Pt5P2 (C2/c) by PBE => mean atomic volume 16.4 A^3/atom
strontium zirconium niobium oxide (Sr<sub>2</sub>ZrNbO<sub>6</sub>) (P2<sub>1</sub>/c) by PBEsol => formation energy per atom -3.13 eV per atom
Li2PbO3 (C2/c) by r2SCAN => mass of O<sub>2</sub> liberated in step 1 per unit mass of starting material 3.0 %
Rb<sub>3</sub>AuPb<sub>4</sub> intermetallic (Pmmn) by HSE06 => theoretical band gap E<sub>g</sub> 0.61 eV
Rb2CoPdF6 (Fm-3m) by r2SCANh => maximum atomic magnetic moment μ<sub>max</sub> 2.58 μ_B, saturation magnetization 0.08 T
thallium bismuth chloride (Tl<sub>3</sub>BiCl<sub>6</sub>) (P4<sub>2</sub>/m) by r2SCAN+rVV10 => mean atomic volume 29.0 A^3/atom
sodium ruthenium tantalum oxide (Na<sub>2</sub>RuTaO<sub>6</sub>) (P2<sub>1</sub>/c) by r2SCAN => maximum atomic magnetic moment μ<sub>max</sub> 1.35 μ_B, energy by which FM order is favored over the best competing order -174 meV per magnetic atom
lithium thallium fluoride (LiTlF<sub>4</sub>) (I4<sub>1</sub>/a) by r2SCAN => formation energy per atom -2.43 eV per atom
KMgMnSb2 (I-4m2) by r2SCAN => magnetic moment per atom 0.80 Bohr magnetons per atom
scandium silicide (Sc<sub>3</sub>Si) (Cmcm) by PBE => magnetic moment per atom 0.00 Bohr magnetons per atom
La<sub>2</sub>SbI<sub>2</sub> (P-3m1) by r2SCAN+rVV10 => formation energy per atom -1.65 eV per atom
KVS2 (I-42d) by r2SCAN => mean atomic volume 26.0 A^3/atom
ScMgIn (F-43m) by r2SCAN => formation energy per atom -0.22 eV per atom
Pb<sub>2</sub>GaBr<sub>6</sub>Cl (P1) by DD-RSH-CAM with spin-orbit coupling => theoretical band gap E<sub>g</sub> 3.98 eV
vanadium nickel germanide (V<sub>2</sub>Ni<sub>3</sub>Ge) (P6<sub>3</sub>/mmc) by r2SCAN => theoretical band gap E<sub>g</sub> 0.00 eV
Mg5Ni3Zn2 (Cmcm) by r2SCAN => formation energy per atom -0.09 eV per atom
niobium vanadium fluoride (NbVF<sub>6</sub>) (P-1) by r2SCAN+U+rVV10 => crystal density 3.99 g/cm3, energy above the convex hull of competing phases -7 meV per atom
uranium tantalum tungsten nitride (U<sub>2</sub>TaWN<sub>6</sub>) (P-1) by r2SCAN => magnetic moment per atom 0.00 Bohr magnetons per atom
RbNaV2O6 (P-1) by r2SCAN => compression modulus 26 GPa
Rh<sub>2</sub>Be<sub>3</sub> intermetallic (I4/mmm) by r2SCAN => crystal density 7.65 g/cm3, energy above the convex hull of competing phases 38 meV per atom, cohesion energy 5.05 eV per atom, DOS at E<sub>F</sub> 0.26 per eV per atom
Sr3Os2Tc2O12 (P-4) by r2SCAN => formation energy per atom -2.04 eV per atom
potassium hydrogen sulfide (KHS) (P4/nmm) by HSE06 => theoretical band gap E<sub>g</sub> 4.41 eV
Fe3Ge2B (P6/mmm) by r2SCAN => magnetic moment per atom 0.00 Bohr magnetons per atom
Th<sub>2</sub>O<sub>2</sub>NH (P-4m2) by r2SCAN => crystal density 9.64 g/cm3, energy above the convex hull of competing phases 10 meV per atom, cohesion energy 6.93 eV per atom